When Sc10Ga3Sb3 in P-62m is calculated with r²SCAN, the Drude plasma frequency is 1.58 eV, the Fermi velocity v_F (rms) is 1.94 ×10⁵ m/s, the ρ_0λ product is 40.8 ×10⁻¹⁶ Ω m², the lowest free-carrier plasma energy is 1.25 eV, the maximum plasma energy ħω_p is 1.73 eV and the ρλ product along the best axis is 35.5 ×10⁻¹⁶ Ω m².
We ran r²SCAN on BiMgPd14 in P4/mmm, #123 and found that its compression modulus is 164 GPa.